product adduct in the gas-phase ligand-exchange reaction of RuCl4 with AlH(CH3)2 to give RuHCl3 and Al(CH3)2Cl, multiplicity: singlet; ωB97X-D3(BJ) (remark: spin-contaminated); r_Al–Cl (bond formed during the reaction) 2.29 Å; Al-Cl MBO (bond formed on reaction) 0.60
product adduct in the gas-phase ligand-exchange reaction of SnCl2 with AlH(CH3)2 to give SnHCl and Al(CH3)2Cl, multiplicity: singlet; ωB97X-D3(BJ); r_Al–Cl (bond formed during the reaction) 2.30 Å; Al-Cl MBO (bond formed on reaction) 0.62
the reactant complex of the gas-phase ligand exchange W(CH3)3Cl3 + Al(CH3)3 → W(CH3)4Cl2 + Al(CH3)2Cl, singlet; ωB97X-D3(BJ); r_Al–Cl (bond formed during the reaction) 2.54 Å; Al-Cl MBO (bond formed on reaction) 0.30
intermediate in the gas-phase ligand-exchange reaction Ni(CH3)Cl + Al(CH3)3 → Ni(CH3)2 + Al(CH3)2Cl, triplet, both the breaking and the forming bonds present; ωB97X-D3(BJ); r_Al–Cl (bond formed during the reaction) 2.27 Å; Al-Cl MBO (bond formed on reaction) 0.67
product adduct in the gas-phase ligand-exchange reaction of ReCl5 with AlH(CH3)2 to give ReHCl4 and Al(CH3)2Cl, spin multiplicity 3; ωB97X-D3(BJ); r_Al–Cl (bond formed during the reaction) 2.31 Å; Al-Cl MBO (bond formed on reaction) 0.61
reactant complex (RC) of the protolysis AlCl3(g) + CH3SH(g) → Al(CH3S)Cl2(g) + HCl(g), multiplicity: singlet; ωB97X-D3(BJ); Al–Cl distance (bond broken in the reaction) 2.11 Å; MBO of the Al–Cl bond that breaks in the reaction 1.14; H–S distance (bond broken in the reaction) 1.34 Å; MBO of the H–S bond that breaks in the reaction 0.94; r_Al–S (bond formed during the reaction) 2.39 Å; Al-S MBO (bond formed on reaction) 0.60
the reactant complex of the gas-phase ligand exchange Al(CH3)2Cl + Al(N(CH3)2)3 → Al(N(CH3)2)(CH3)2 + Al(N(CH3)2)2Cl, singlet; ωB97X-D3(BJ); Al–Cl distance (bond broken in the reaction) 2.13 Å; MBO of the Al–Cl bond that breaks in the reaction 1.13; Al–N distance (bond broken in the reaction) 1.95 Å; MBO of the Al–N bond that breaks in the reaction 0.63; r_Al–N (bond formed during the reaction) 1.92 Å; Al-N MBO (bond formed on reaction) 0.66